Computed values

Calculations on an α-In2Se3-type monolayer of GaInSe3 (Se-Ga-Se-In-Se from the bottom) (the polar form is the one with its fourfold metal below, uniform polarization reversal at fixed lattice, starting with the fourfold metal below and sixfold above, s is the path length over all atoms) with r²SCAN+rVV10 (remark: not checked against measurements) yield an energy relative to the start at s = 4.48 Å of 460.9 meV per 5-atom cell.